Simulation summary

With r²SCAN+rVV10, we obtain for the etch step (*O)3Si(NH2) + HF(g) + H2O(g) → (*O)3SiF + H2O(g) + NH3(g) (HF replacing NH2, with H2O as the proton's relay) on SiO<sub>2</sub>(101) surface in the α-cristobalite phase with a silanol number of 4.9 OH/nm² (single silanols) (1.63 nm² slab model) (remark: this method missed its lab check on barriers; a higher saddle may lie on the way; a proton is already shared or passed in the adsorbed state; other bonds change too) an activation energy E<sub>a</sub> with respect to the adsorbed reactant state of 0.75 eV.